Within DD-PBE0 on HSE06 geometries, a pair made of a Ga dopant on a Zr site and a Sc dopant on a Zr site in m-zirconium oxide (charge -1, spin 1/2, about C1 symmetry, nucleus: Sc with 7 O at 2.06 to 2.29 Å, part of the defect, 2.29 Å from the atom with the most spin) (remark: transition-metal guests' couplings missed their lab check; this charge is never the stable one) is found to have an isotropic ⁴⁵Sc hyperfine coupling a of -10.4 MHz and an axial ⁴⁵Sc hyperfine coupling b (A∥ = a + 2b) of 0.36 MHz.